BaNi4O8 [R-3m]; r2SCAN+DMFT at 600 K, paramagnetic; maximum instantaneous local moment along a single axis (DMFT) 1.83 μB; largest persistent on-site moment along one axis in the paramagnetic DMFT solution 1.76 μB
cubic AgCr2S4 [Fd-3m]; DFT (r2SCAN); crystallographic density Dx 4.33 g/cm3; energy relative to competing phases 5 meV atom⁻¹; atomization energy per atom 3.89 eV/atom; density of states at the Fermi energy 0.37 per eV per atom
monoclinic ordered K0.5Li0.5F [C2/c]; the RPA on the volume (on r2SCAN's orbitals); volume in the random-phase approximation 14.07 Å³/atom
Ba2MgTe3 [Pnma]; SCAN; average volume per atom 37.8 Å³/atom
monoclinic P4O7Se [P21/c]; G0W0@r2SCAN (with r2SCAN's spin-orbit coupling added); calculated lowest direct G₀W₀ quasiparticle gap including SOC 6.60 eV; calculated difference between the direct and fundamental band gaps (G0W0+SOC) 0.06 eV
tetragonal GdCoGa5 [P4/mmm]; DFT (r2SCAN); crystallographic density Dx 7.83 g/cm3; energy relative to competing phases 0 meV atom⁻¹; atomization energy per atom 3.71 eV/atom; density of states at the Fermi energy 0.27 per eV per atom
rhombohedral Sc3Fe7B2(10-11) surface [R-3m]; DFT (r2SCAN); work function Φ 3.37 eV
hexagonal Zr5Ir3 [P63/mcm]; the RPA on a reaction (on r2SCAN's orbitals); RPA energy released on H2 uptake 1.44 eV per molecule
Y3ZnIn2 [P4/mmm], (102) surface; DFT (r2SCAN); work function Φ 3.61 eV
cubic Co2FeSi [Fm-3m], transition: Curie; r2SCAN linear response; mean-field TC from linear-response exchange parameters 2183 K; Weiss temperature from linear-response exchange parameters 1666 K; width of the magnon spectrum calculated by linear response 979 meV; spin-wave stiffness D from linear response 432 meV Å² [measured: Curie-Weiss temperature = 1150 K (Heusler), spin-wave stiffness = 715 meV Å²]
monoclinic SrCaYRuO6 [Pc]; hybrid DFT (HSE06); calculated Eg (direct) 2.83 eV
NiIrO4 [Cmmm]; PBEsol+DMFT at 600 K, paramagnetic; ratio of the DMFT effective mass to the band mass 2.23; Sommerfeld coefficient γ per formula unit from DMFT 33.3 mJ/(mol K²); maximum instantaneous local moment along a single axis (DMFT) 1.54 μB; largest persistent on-site moment along one axis in the paramagnetic DMFT solution 1.00 μB; paramagnetic DMFT band gap 0.0 eV
tetragonal Y2Zr8O19(105) surface [P-4m2]; DFT (r2SCAN); surface energy 1.03 J m⁻²
Lu2FeAl3 [R-3m], (02-21) surface; DFT (r2SCAN); work function Φ 3.69 eV
orthorhombic TmNiSn [Pnma]; r2SCAN+rVV10; crystallographic density Dx 9.98 g/cm3; energy relative to competing phases -47 meV atom⁻¹; density of states at the Fermi energy 0.48 per eV per atom
orthorhombic Fe5Ga3Ge2(010) surface [Cmcm]; DFT (r2SCAN); work function Φ 4.69 eV
orthorhombic Mn2ZnN [Cmcm]; the RPA on the rivals' mixture (on r2SCAN's orbitals); energy relative to the competing phase assemblage in the random-phase approximation 25 meV atom⁻¹
Ti4NbN4 [I4/m]; DFT (r2SCAN); incompressibility 264 GPa
rhombohedral GeSb2Te4 [R3m]; r2SCAN+D4; net magnetization 0.00 μB per atom
monoclinic Rb2PbS2(010) surface [P21/c]; DFT (r2SCAN); surface energy 0.22 J m⁻²
rhombohedral Ga2Zr5N3(01-18) surface [R-3m]; DFT (r2SCAN); work function Φ 3.17 eV
chalcopyrite MgSiP2; DFT (r2SCAN); crystallographic density Dx 2.28 g/cm3; energy relative to competing phases -76 meV atom⁻¹; atomization energy per atom 3.82 eV/atom [measured: density = 2.29 g/cm³ (chalcopyrite, from lattice constants)]
tetragonal ordered MgSe0.2S0.8 [I4/mmm]; diffusion Monte Carlo on cohesion (with LDA's fixed nodes); cohesive energy E_coh from diffusion quantum Monte Carlo 3.86 eV/atom
tetragonal ZrAl2Ge [I4/mmm]; OFR2; average volume per atom 17.1 Å³/atom